TlGa₃Al₂As₆ (space group P3m1)
functional: HISS
calculated smallest direct gap: 0.983 eV
hole mass (harmonic mean over directions): 0.213 m_e

Mg₃Hg₃S₄Se₂ (space group P3m1)
functional: PET-OMAD-S+D3(BJ) (machine-learned potential)
volume: 24.2 Å³/atom

BiSBr (bismuth sulfobromide) (space group P2₁/m), biaxial ε∥ = -1.6%, (100) plane
functional: MACE-MPA-0+D3(BJ) (machine-learned potential)
lowest optical phonon at the zone centre (negative if imaginary): 39.46 cm⁻¹

CrB-type yttrium monosilicide, uniaxially strained by +0.8% along [100]
functional: HSE
remark: without LO-TO splitting
highest zone-center phonon frequency: 349 cm-1